Computed values

r2SCAN+rVV10 gives the band of the antisymmetric deformation of CH3 bonded to C (2 modes per cell) at the reacting site after the step O-MoCl4* + AlEt3 → O-MoEtCl3* + AlEt2Cl (earlier: MoCl5 binds at O-H and loses Cl as HCl) on α-cristobalite SiO2(101) with 4.9 single silanols per nm² (1.6 nm² cell) (remark: not checked against measurements; the product may have lower forms) an infrared intensity (per cell, field normal to the surface) of 0.2 km/mol.